DFT results

1. CaF₂(110) (Fm3̄m) on top of ScAlN₂(110) (Pmc2₁) [wurtzite (10-10)], lattice match 2: r2SCAN+rVV10 with HSE06 band edges valence band offset ΔE_v (positive if lower in ScAlN₂) -5.10 eV, conduction band offset ΔE_c (positive if lower in ScAlN₂) 0.187 eV
2. InGaN (12.5% In)/InGaN (37.5% In) (substrate: In₀.₁₂₅Ga₀.₈₇₅N(0001)): HSE06 with spin–orbit coupling (remark: this method failed a lab check: barrier for holes) valence band offset ΔE_v (positive if lower in In₀.₃₇₅Ga₀.₆₂₅N) -0.241 eV
3. F-43m GaAs(110) on I-42d CdSiAs2(110): r2SCAN+rVV10 W_sep 1.55 J/m^2, shortest nearest-neighbour distance across the interface 2.40 angstrom, interface dipole (ID) 0.0839 eV
4. CdF₂(110) (Fm3̄m) on top of Gd₂O₃(110) (Ia3̄): r2SCAN+rVV10 with HSE06 band edges (remark: 4f levels left out) valence band offset ΔE_v (positive if lower in Gd₂O₃) -2.18 eV, conduction band offset ΔE_c (positive if lower in Gd₂O₃) -2.35 eV
5. ordered NiGe₀.₂₅Si₀.₇₅ [#11]: DFT-r2SCAN mean atomic volume 12.2 Å^3/atom
6. TaNb₆W₃ [#11], (010) surface plane: DFT-r2SCAN vacuum work function 4.62 eV
7. Li₂S(111) (Fm3̄m) on top of CdS(111)A (F4̄3m), lattice match 2: r2SCAN+rVV10 with HSE06 band edges valence band offset ΔE_v (positive if lower in CdS) -0.835 eV, conduction band offset ΔE_c (positive if lower in CdS) 1.38 eV
8. As₂O₅(100) (P2₁2₁2₁) on top of SnF₃(100) (Fm3̄m): r2SCAN+rVV10 with HSE06 band edges valence band offset ΔE_v (positive if lower in SnF₃) -1.54 eV, conduction band offset ΔE_c (positive if lower in SnF₃) -1.72 eV
9. TiNb3V8B8C4 [Cmmm]: DFT-r2SCAN ΔH_f -0.82 eV per atom
10. Sb₂Te₃(0001) (R3̄m) on top of Si₃Ge(112) (P4̄m2) [diamond structure (110)]: r2SCAN+rVV10 with HSE06 band edges valence band offset ΔE_v (positive if lower in Si₃Ge) 0.306 eV, conduction band offset ΔE_c (positive if lower in Si₃Ge) -0.307 eV
11. ScSe(100) (Fm3̄m) deposited on LiBr(100) (Fm3̄m): r2SCAN+rVV10 shortest nearest-neighbour distance across the interface 2.65 angstrom, interface dipole (ID) 0.353 eV
12. bilayer MgI2: r2SCAN+rVV10 (remark: this method failed a lab check: normal stiffness) interlayer normal stiffness 32.5 GPa/nm
13. LaSb(100) (Fm3̄m) deposited on SnO₂(110) (P4₂/mnm): r2SCAN+rVV10 shortest nearest-neighbour distance across the interface 2.27 angstrom, interface dipole (ID) -2.16 eV
14. Rh₃Hf gate on Al₂O₃: DFT-r2SCAN (remark: a learned potential made the glass; this method failed a lab check: effective work function on HfO₂) EWF 4.36 eV
15. AlP(110) (F4̄3m) deposited on BaTe(100) (Fm3̄m): r2SCAN+rVV10 W_sep 0.413 J/m^2, shortest nearest-neighbour distance across the interface 2.76 angstrom, interface dipole (ID) 1.23 eV
16. Ba₃TiO₄(O₂) [#161]: DFT-r2SCAN bulk modulus B 60 GPa
17. InTe(110) (Fm3̄m) deposited on ZnF₂(110) (P4₂/mnm), lattice match 2: r2SCAN+rVV10 shortest nearest-neighbour distance across the interface 2.33 angstrom, interface dipole (ID) -0.992 eV
18. NaCl(110) (Fm3̄m) on top of Sr₃V₂O₈(0001) (R3̄m), lattice match 2: r2SCAN+rVV10 with HSE06 band edges valence band offset ΔE_v (positive if lower in Sr₃V₂O₈) -0.208 eV, conduction band offset ΔE_c (positive if lower in Sr₃V₂O₈) 1.24 eV
19. NiSi₂(110) (Fm3̄m)/B₆P(011̄2) (R3̄m) stack: r2SCAN+rVV10 with HSE06 band edges (remark: this method failed a lab check: a barrier's change between two metals on one substrate) n-type barrier height 1.29 eV, p-type barrier height 1.91 eV
20. R-3m YOF(0001) on I4/mmm Bi2O2Se(112), fit 2: r2SCAN+rVV10 with HSE06 band edges valence band offset ΔE_v (positive if lower in Bi₂O₂Se) -2.36 eV, conduction band offset ΔE_c (positive if lower in Bi₂O₂Se) 3.36 eV
21. Be(0001)/LiF(110) interface: r2SCAN+rVV10 equilibrium interfacial distance d_0 2.18 angstrom
22. BiOCl(001) (P4/nmm) deposited on Sm₂O₂S(011̄1) (P3̄m1): r2SCAN+rVV10 W_sep 0.449 J/m^2, shortest nearest-neighbour distance across the interface 3.00 angstrom, interface dipole (ID) -0.119 eV
23. β-Al₀.₂₅In₀.₅Ga₁.₂₅O₃/β-Al₀.₅In₀.₅GaO₃ (substrate: β-Al₀.₅In₀.₅GaO₃(2̄01)): a dielectric-dependent hybrid with spin–orbit coupling conduction band offset ΔE_c (positive if lower in β-Al₀.₂₅In₀.₅Ga₁.₂₅O₃) 0.125 eV, calculated bandgap of β-Al₀.₂₅In₀.₅Ga₁.₂₅O₃ 4.60 eV, calculated bandgap of β-Al₀.₅In₀.₅GaO₃ 4.69 eV
24. Fm-3m CaO(100) on Pna21 CdP2(100): r2SCAN+rVV10 with HSE06 band edges valence band offset ΔE_v (positive if lower in CdP₂) -1.08 eV, conduction band offset ΔE_c (positive if lower in CdP₂) 2.11 eV
25. SrHfO₃(010) (Pnma) deposited on CuAlO₂(101̄0) (P6₃/mmc): r2SCAN+rVV10 W_sep 1.08 J/m^2, shortest nearest-neighbour distance across the interface 1.92 angstrom, interface dipole (ID) -0.656 eV
26. AlSb(110) (F4̄3m) deposited on CuInTe₂(110) (I4̄2d): r2SCAN+rVV10 W_sep 1.20 J/m^2, shortest nearest-neighbour distance across the interface 2.53 angstrom, interface dipole (ID) 0.0406 eV
27. Ti(0001) (P6₃/mmc) deposited on C(0001) (P6₃/mmc): r2SCAN+rVV10 W_sep 2.11 J/m^2, shortest nearest-neighbour distance across the interface 2.19 angstrom, interfacial contact potential 0.332 eV
28. Nb₉AuIn [#107]: DFT-r2SCAN net magnetic moment μ 0.00 μB per atom
29. ZrO₂(100) (P4₂/nmc) deposited on GeO₂(100) (P4₂/mnm): r2SCAN+rVV10 W_sep 0.580 J/m^2, shortest nearest-neighbour distance across the interface 2.48 angstrom, interface dipole (ID) 0.0373 eV
30. Ca₂GeO₄(100) (Pnma) on top of Ca₂SiO₄(100) (Pnma): r2SCAN+rVV10 with HSE06 band edges valence band offset ΔE_v (positive if lower in Ca₂SiO₄) -0.156 eV, conduction band offset ΔE_c (positive if lower in Ca₂SiO₄) -0.633 eV
31. F-43m GaP(110) on Pmc21 InGaN2(100) [wurtzite (11-20)]: r2SCAN+rVV10 with HSE06 band edges valence band offset ΔE_v (positive if lower in InGaN₂) 0.285 eV, conduction band offset ΔE_c (positive if lower in InGaN₂) 0.903 eV
32. NaF(100) (Fm3̄m) on top of NaRhO₂(101̄4) (R3̄m): r2SCAN+rVV10 with HSE06 band edges valence band offset ΔE_v (positive if lower in NaRhO₂) -4.56 eV, conduction band offset ΔE_c (positive if lower in NaRhO₂) 1.03 eV